Calculated properties

crystal & symmetry & system & functional & surface energy σ [J/m^2] \\
\hline
(201) Fe$_6$Ga surface & C2/m & - & r2SCAN meta-GGA & 2.37 \\
(001) PrRuGe surface & P4/nmm & - & r2SCAN meta-GGA & 0.52 \\
(120) wurtzite-derived MgGeN$_2$ surface & - & - & r2SCAN+rVV10 & 2.13 \\
CuSc5S8 & F-43m & (210) surface & r2SCAN meta-GGA & 0.67 \\